{"compound": "hexagonal Na3Sb", "space_group": "P63/mmc", "system": "biaxial ε∥ = -0.8%, (0001) plane", "method": "HSE06@PBE", "calculated smallest direct gap [eV]": 1.058, "observed": "unstrained Na3Sb (α, P63/mmc): band gap 1.1 eV"}
{"compound": "Pb2Bi2Te5", "space_group": "Cm", "method": "HSE03", "calculated smallest direct gap [eV]": 0.364}
{"compound": "SnGeSi2O8", "space_group": "Cmm2", "system": "biaxial ε∥ = +1.6%, (100) plane", "method": "HSE06@PBE", "calculated smallest direct gap [eV]": 3.990}
{"compound": "RbNa5S6", "space_group": "Amm2", "method": "hybrid DFT (HSE06)", "calculated smallest direct gap [eV]": 2.930}
{"compound": "TaNbO5", "space_group": "Pm", "system": "+1.5% strain applied along the [001] axis", "method": "DFT (PBE)", "calculated smallest direct gap [eV]": 2.550}
{"compound": "InTe", "system": "freestanding sheet", "method": "DFT (PBEsol)", "calculated smallest direct gap [eV]": 1.519}
{"compound": "Zn6SeS2Te3", "space_group": "P31m", "system": "biaxial ε∥ = -1.6%, (0001) plane", "method": "DFT (r2SCAN)", "calculated smallest direct gap [eV]": 0.840}
{"compound": "Ba2HfZrO6", "space_group": "P4/mmm", "system": "under 6 GPa", "method": "PBE0@PBE", "calculated smallest direct gap [eV]": 6.114}